First-principles data

Ru(0001) (clean), band of the symmetric W-F stretch of F bonded to Ru and W (one mode per cell) at the reacting site before the step WF5* → WF4* + F* (earlier: WF6 dissociates at its bond to F), 1.0 nm² per periodic cell / r²SCAN+rVV10 (remark: such values missed their lab check in r2SCAN+rVV10) / harmonic wavenumber 530 cm-1
a-SiO<sub>2</sub> surface at a coverage of 4.1 OH/nm², band of the rock of CH3 bonded to C (mixed with the rock of CH2 bonded to C and O; the 3rd highest in wavenumber of 3 such; one mode per cell) at the reacting site after the step O-H* + SiMe3(OEt) → O-SiMe2(OEt)* + CH4, 1.5 nm² per periodic cell / rev-vdW-DF2 (remark: such values missed their lab check in r2SCAN+rVV10; one small patch, and a learned potential made the glass; the product may have lower forms) / harmonic wavenumber 779 cm-1
pristine (0001) facet of alpha-Al<sub>2</sub>O<sub>3</sub>, band of the antisymmetric Al-O stretch of O bonded to three Al and Hf (mixed with the Al-O stretch of O bonded to three Al and Hf; Hf-O stretch of O bonded to three Al and Hf; the lower in wavenumber of 2 such; one mode per cell) at the reacting site before the step HfCl3* → HfCl2* + Cl* (earlier: HfCl4 dissociates at its bond to Cl), 1.4 nm² per periodic cell / r²SCAN+rVV10 (remark: such values missed their lab check in r2SCAN+rVV10; other bonds also changed, which the equation doesn't show) / harmonic wavenumber 761 cm-1
4H-SiC in P6<sub>3</sub>mc, C-O pair (C<sub>Si</sub>–O<sub>C</sub>), 4H polytype, charge +1, Cs symmetry, local vibrational mode: the 2nd highest of 3, mostly of atoms other than the defect's C and O, in a phonon gap / HSE06 at r²SCAN's lattice (remark: its lab check passed, but had no case like this) / harmonic wavenumber 711 cm-1
HfZrO<sub>4</sub> in Pc, C-Si pair (C<sub>O</sub>–Si<sub>Hf</sub>), polar orthorhombic phase, Hf and Zr in alternate (001) planes, charge +2, at a 4-fold site of O, C1 symmetry, local vibrational mode: the highest of 3 / RPBE at r²SCAN's lattice (remark: its lab check passed, but had no case like this) / harmonic wavenumber 985 cm-1
Ge(100)-(2×1) with coadsorbed SH and H (one pair per dimer, all SH along one edge of the dimer row), band of the bend of SH bonded to Ge and Hf (the lower in wavenumber of 2 such; one mode per cell) at the reacting site after the step S-H* + HfCl4 → S-HfCl3* + HCl, 1.3 nm² per periodic cell / r²SCAN+rVV10 (remark: the product may have lower forms) / harmonic wavenumber 569 cm-1 / harmonic wavenumber with D in place of H 417 cm-1
wurtzite ZnO in P63mc, Ag on Zn's site next to interstitial Li, charge 0, Cs symmetry, local vibrational mode: the 3rd highest of 6, in a phonon gap / r2SCAN (remark: its lab check passed, but had no case like this) / harmonic wavenumber 367 cm-1
monoclinic ZrO<sub>2</sub> in P2<sub>1</sub>/c, N-Sr pair (N<sub>O</sub>–Sr<sub>Zr</sub>), charge -1, at a 3-fold site of O, C1 symmetry, local vibrational mode: the only one, mainly a stretch of O-N / RPBE at r²SCAN's lattice (remark: its lab check passed, but had no case like this; may lie within the host's longitudinal optical band) / harmonic wavenumber 824 cm-1